Computed values

Within DFT (r2SCAN), Si on the O site (next to 1 Al and 2 W) in WAlO4 (space group Cmmm) (12.5% Si substitution) is found to have a lattice constant a of 6.330 Å, a lattice constant b of 7.635 Å, a lattice constant c of 2.901 Å, a mean distance from the doped site to its 3 nearest neighbours of 2.380 Å and a change in volume per atom of 18.06 %. Gd on the Bi site in paraguanajuatite (Bi2Se3) (on 1 of 14 sublattice sites) was studied in rVV10, where its lattice constant a equals 4.229 Å, its lattice constant c equals 29.14 Å, its mean distance from the doped site to its 6 nearest neighbours equals 2.943 Å and its change in volume per atom equals -0.069 %. Re on the Pt site (10-fold site) in Pt3Ge2 (space group Cmcm) (16.7% Re substitution) was studied in DFT (r2SCAN), where its lattice constant a equals 3.447 Å, its lattice constant b equals 12.14 Å, its lattice constant c equals 7.658 Å, its mean distance from the doped site to its 10 nearest neighbours equals 2.729 Å and its change in volume per atom equals -1.009 %. Within DFT-PBEsol, Pd substituting for Cu (next to 10 Cu and 2 Ge) in Cu8Ge (space group I4/mmm) (1 in 24) is found to have a lattice constant a of 7.644 Å, a lattice constant c of 3.649 Å, a mean distance from the doped site to its 12 nearest neighbours of 2.593 Å and a change in volume per atom of 1.222 %. K2AuAgO4 (space group Amm2) was studied in hybrid DFT (HSE06), where its lattice constant a equals 5.921 Å, its lattice constant b equals 4.370 Å, its lattice constant c equals 12.06 Å, its density equals 4.758 g/cm³, its mean distance to the nearest neighbour equals 2.158 Å and its shortest distance between two atoms equals 1.978 Å. Within DFT-PBEsol, Ba2Pd6AlB (space group C2/m) is found to have a lattice constant a of 10.30 Å, a lattice constant b of 5.945 Å and a lattice constant c of 7.086 Å. Sr2Au4AgZn3 (space group P-4m2) was studied in DFT (r2SCAN), where its lattice constant a equals 4.641 Å and its lattice constant c equals 10.12 Å. LaIr2Ga2 (space group P4/nmm) was studied in DFT (r2SCAN), where its lattice constant a equals 4.310 Å and its lattice constant c equals 10.19 Å. When Au (Fm-3m) is measured, a = 4.079 Å (298 K). Within DFT (r2SCAN), Au (space group Fm-3m) is found to have a lattice constant a of 4.123 Å. Mn on the Mo site (next to 3 C and 3 N) in Mo3RuC2N2 (space group P-3m1) (on 1 of 12 sublattice sites) was studied in DFT (r2SCAN), where its lattice constant a equals 2.879 Å, its lattice constant c equals 11.14 Å, its mean distance from the doped site to its 6 nearest neighbours equals 2.106 Å and its change in volume per atom equals -1.179 %. Within DFT (r2SCAN), Nb on the Ta site in Ti2TaSi6 (space group C222) (on 1 of 4 sublattice sites) is found to have a lattice constant a of 4.741 Å, a lattice constant b of 8.183 Å, a lattice constant c of 6.558 Å, a mean distance from the doped site to its 10 nearest neighbours of 2.687 Å and a change in volume per atom of 0.117 %. Sr on the Y site in hexagonal YH3O3 (on 1 of 4 sublattice sites) was studied in DFT (r2SCAN), where its lattice constant a equals 6.349 Å, its lattice constant c equals 3.588 Å, its mean distance from the doped site to its 15 nearest neighbours equals 2.690 Å and its change in volume per atom equals 4.293 %.